1. ordered In0.4Ga0.6P0.4As0.6 [Imm2, #44], -2% biaxial strain in the (001) plane: HSE06 longest Ga bond length in the first coordination shell 2.455 Å, (001) out-of-plane strain 1.821 %
2. CsMgAgTe2 [I-4m2, #119]: TASK electron effective mass 0.27 mₑ
3. AlBN2 [P-4m2, #115]: PET-OMat-S (machine-learned potential) average volume per atom 8.2 Å3/atom
4. ordered Al0.5In0.5As0.25Sb0.75 [C2, #5]: HSE06 hole effective mass mh* harmonically averaged over directions 0.147 mₑ, ΔE_mix vs. I-42m In4AsSb3 and I-42m Al4AsSb3 1.386 meV/atom